LAK on r2SCAN geometries run on InGaZnO₄ (amorphous, quench rate = 270 K/ps), O atom (of a hydroxyl; neighbours Ga at 1.86 Å (which has 4 O); H at 0.974 Å; 0.97 Å from the defect) at interstitial H (charge -1; as a hydroxyl; nearest metals Ga at 2.2 Å, Ga at 2.3 Å, Ga at 2.6 Å, Zn at 2.7 Å and Ga at 2.8 Å) (remark: such values missed their lab check; a learned potential made the glass; metals trap two of the electrons, and in HSE06 such forms are almost never as stable as charge +1; includes a lasting rearrangement of the glass; the sign means little, as η is near 1) finished: ¹⁷O NMR quadrupolar coupling parameter C_Q = -6.40 MHz, η_Q = 0.83